First-principles data

[PBEsol] Y₃RhGe₃ in P1̄, As at the Ge position (next to 1 Ge, 3 Rh and 5 Y), 1 in 12: electronic density of states near the Fermi level (within about 0.4 eV) = 0.550 states/eV per atom
[r2SCAN] In₂Ga₂N₃As in P3m1: electronic density of states near the Fermi level (within about 0.4 eV) = 0.064 states/eV per atom